D019 Fe$_3$Ge, Pb replacing Ge, 16.7% Pb | DFT-PBEsol | lattice constant a 5.120 Å | lattice constant c 4.187 Å | mean distance from the doped site to its 12 nearest neighbours 2.648 Å | change in volume per atom 3.728 %
HgCd$_5$Mg$_2$Te$_8$ [No. 8], Sb replacing Te (site 4 of 6), 12.5% Sb | hybrid DFT (HSE06) | computed widest gap near the Fermi level 1.354 eV | computed gap between filled and empty levels 0.000 eV
PdNi4Cu4 [I4/mmm], (100) surface, 7.6 Å film | HISS | computed band gap 0.00 eV
InSbGeTe4 [R3m], sheet, 1 layer | HSEsol | computed band gap 0.71 eV
Ca$_3$AsP$_2$ [No. 189], Si replacing As, 1 in 6 | B3PW91 | largest spin moment on one atom 0.113 μB
BiLuO$_4$ [No. 15] | DFT (r2SCAN) | hole mass (harmonic mean over directions) 2.968 m_e
Ag$_2$BaSb$_2$ [No. 67], Ca replacing Ba, 1 in 6 | WC | density of states within about 0.4 eV of the Fermi level 0.298 states/eV per atom
Hf5Cr3Zn4N4 [Cm] | MACE-MPA-0 (machine-learned potential) | elastic Debye temperature 329.2 K